DFT results

Formula, Functional, Remark, Result
non-crystalline Se₀.₄₂₂Ge₀.₃₂Te₀.₂₅₈, hybrid DFT (HSE06), a learned potential made the glass, computed Eg (without band tails) 1.66 eV
"non-crystalline silicon-carbon-hydrogen (38 at.% Si, 38 at.% C and 24 at.% H, ρ = 2.109 g/cm³)", DFT (r2SCAN), a learned potential made the glass, dielectric constant κ (static) 7.95